Computed values

When CGe3 (space group P-4m2) is calculated with GFN1-xTB (tight binding), the volume is 18.3 Å³ per atom.
We ran DFT-HSE06 on NaInTe2 (space group C2) and found that its calculated band gap is 1.43 eV.
When tetragonal MoCu₄Al₃ (space group P4/mmm) (on the lattice of MoRu4Al3) is calculated with DFT-r2SCAN, the mean nearest-neighbour (NN) spacing is 2.584 Å and the average distance from the Cu site to its 8 nearest neighbors is 2.608 Å.
We ran GLLB-SC on tetragonal BeZnO₂ (space group I4̄2d) and found that its calculated band gap is 4.94 eV.
We ran DFT-PBEsol on Cs2LiInI4 (space group P2/m) (remark: without LO-TO splitting) and found that its ω_max(Γ) is 147 cm-1.
When rhombohedral La₂PtAl₃ (space group R3̄m) is calculated with DFT-HSE06, the calculated band gap is 0.00 eV.
We ran DFT-r2SCAN on monoclinic Rb₂BaSn₂Te₄ (space group C2/m) (remark: doubtful) and found that its hole effective mass (harmonic mean over directions) is 0.744 m0.
We ran DFT-HSE06 on monoclinic AgHgAlTe₃ (space group Cm) (remark: without LO-TO splitting) and found that its ω_max(Γ) is 327 cm-1.